Computed values

According to HSE06, $\mathrm{Y_{Hf}}$–$\mathrm{C_{O}}$ in o-HfO$_{2}$ (Pca2$_{1}$) (charge 0, spin 1/2, on the O site with 4 Hf at a mean 2.18 Å, about C1 symmetry, nucleus: Hf with 7 O at 1.99 to 2.26 Å, 4.54 Å from the atom with the most spin) (remark: the electron may be partly the host's own; the isotropic part lacks core polarization) has a smallest-magnitude principal value of the ¹⁷⁷Hf hyperfine tensor of 9.05 MHz, a ¹⁷⁷Hf principal hyperfine coupling constant (middle by magnitude) of 9.21 MHz and a ¹⁷⁷Hf principal hyperfine coupling constant (largest in magnitude) of 11.8 MHz.